Computed values

According to r²SCAN+U, ZnMnSnO<sub>4</sub> [Imma, orthorhombic] has a largest local spin moment inside an integration sphere of 4.22 Bohr magnetons and an energy of the most stable non-altermagnetic spin configuration with respect to the most stable altermagnetic one of -3.8 meV per magnetic atom.

At the r2SCAN level, MnIr<sub>4</sub> [I4/m, tetragonal] shows a largest local spin moment inside an integration sphere of 3.54 Bohr magnetons.

According to r²SCAN+U, MnSn<sub>2</sub>TeO<sub>8</sub> [Cmmm, orthorhombic] has a largest local spin moment inside an integration sphere of 4.08 Bohr magnetons.

At the r²SCAN+U+rVV10 level, TlBiVCl6 [P-31c] shows a largest local spin moment inside an integration sphere of 2.50 Bohr magnetons.

According to r2SCAN, CaAc2TcO6 [P21/c] has a largest local spin moment inside an integration sphere of 1.71 Bohr magnetons and an energy of the most stable non-altermagnetic spin configuration with respect to the most stable altermagnetic one of -0.4 meV per magnetic atom.

At the r2SCAN level, VPd9Sn2 [P4/mmm] shows a largest local spin moment inside an integration sphere of 1.70 Bohr magnetons.

According to r²SCAN+U+rVV10, ferric oxychloride (FeOCl) [Pmmn, orthorhombic] has a largest local spin moment inside an integration sphere of 3.89 Bohr magnetons.

At the r2SCAN level, ScZrCoNi [F-43m, cubic] shows a largest local spin moment inside an integration sphere of 1.45 Bohr magnetons.